| compound | space group | system | theory | remark | result |
|---|---|---|---|---|---|
| orthorhombic CrFe₃Co₄ | Fmm2, #42 | - | EV93 | doubtful | electronic DOS in a window of about ±0.4 eV centered on the Fermi energy 1.262 states/eV per atom; electron spin polarization in an energy window around E_F -12.74 %; largest single-site spin moment (m_max) 2.219 μ_B |
| trigonal barium cuprate | P3₁21, #152 | Heᵢ⁰, 36-atom cell | PBEsol | - | electronic DOS in a window of about ±0.4 eV centered on the Fermi energy 0.569 states/eV per atom |
| A15 Nb₃Si | - | Pb_{Si}, 1 in 16 | HSE06 | - | electronic DOS in a window of about ±0.4 eV centered on the Fermi energy 0.798 states/eV per atom |
| cubic In₄Sn₄Bi₃Sb | P-43m, #215 | - | r2SCAN+D3(BJ) | doubtful | electronic DOS in a window of about ±0.4 eV centered on the Fermi energy 0.311 states/eV per atom |
| monoclinic Rh₂AsBi | P2₁/c, #14 | - | BEEF-vdW | - | electronic DOS in a window of about ±0.4 eV centered on the Fermi energy 0.553 states/eV per atom |
| orthorhombic YHfCu₁₀ | Pmmm, #47 | V_{Cu}⁰ (site 1 of 5), 24-atom cell | r²SCAN | - | electronic DOS in a window of about ±0.4 eV centered on the Fermi energy 0.539 states/eV per atom |
| Zr10MoW | P-1 | - | r²SCAN | - | electronic DOS in a window of about ±0.4 eV centered on the Fermi energy 1.245 states/eV per atom; mixing energy relative to Zr₅Mo and Zr₅W in the C2/m structure -0.081 meV/atom |
| MAX-phase niobium gallium carbide | - | Pb_{Nb}, 1 in 16 | HSE06 | - | electronic DOS in a window of about ±0.4 eV centered on the Fermi energy 0.344 states/eV per atom |